{"compound": "bixbyite diindium trioxide", "space_group": "Ia-3, #206", "system": "complex of Mg at the In position and F at an interstitial site, charge -1, spin 1/2, on the In site with 6 O at a mean 2.18 Å, about C1 symmetry, nucleus: In with 6 O at 2.13 to 2.26 Å, 2.26 Å from the atom with the most spin", "method": "HSE06 hybrid DFT", "remark": "a lower, rearranged state exists; the isotropic part lacks core polarization", "principal ¹¹⁵In hyperfine coupling constant of smallest magnitude [MHz]": -69.3, "intermediate-magnitude principal value of the ¹¹⁵In hyperfine tensor [MHz]": -70.2, "principal ¹¹⁵In hyperfine coupling constant of largest magnitude [MHz]": -77.0}
{"compound": "zinc-blende InP", "space_group": "F-43m", "system": "vacancy of In next to interstitial H, charge -1, spin 1/2, about Cs symmetry, nucleus: In with 4 P at 2.53 to 2.59 Å, 6.41 Å from the atom with the most spin, mean of 2 alike", "method": "HSE06 hybrid DFT", "remark": "the isotropic part lacks core polarization", "principal ¹¹⁵In hyperfine coupling constant of smallest magnitude [MHz]": 28.1, "intermediate-magnitude principal value of the ¹¹⁵In hyperfine tensor [MHz]": 28.4, "principal ¹¹⁵In hyperfine coupling constant of largest magnitude [MHz]": 38.4}
{"compound": "rutile SnO2", "space_group": "P42/mnm", "system": "In on Sn's site next to In on Sn's site, charge +1, spin 3/2, about C1 symmetry, nucleus: In with 6 O at 2.06 to 2.29 Å, part of the defect, 2.22 Å from the atom with the most spin", "method": "HSE06 hybrid DFT", "remark": "a lower, rearranged state exists; a state with opposed spins is lower; the ground state is unsure; the isotropic part lacks core polarization", "principal ¹¹⁵In hyperfine coupling constant of smallest magnitude [MHz]": -38.7, "intermediate-magnitude principal value of the ¹¹⁵In hyperfine tensor [MHz]": -39.4, "principal ¹¹⁵In hyperfine coupling constant of largest magnitude [MHz]": -41.0}
{"compound": "β-gallium sesquioxide", "system": "complex of Be at the Ga position and In at the Ga position, charge 0, spin 1/2, on the Ga site with 4 O at a mean 1.84 Å and the Ga site with 6 O at a mean 2.00 Å, about C1 symmetry, nucleus: In with 6 O at 2.06 to 2.22 Å, part of the defect, 2.22 Å from the atom with the most spin", "method": "HSE06 hybrid DFT", "remark": "the isotropic part lacks core polarization", "principal ¹¹⁵In hyperfine coupling constant of smallest magnitude [MHz]": -73.4, "intermediate-magnitude principal value of the ¹¹⁵In hyperfine tensor [MHz]": -74.4, "principal ¹¹⁵In hyperfine coupling constant of largest magnitude [MHz]": -82.9}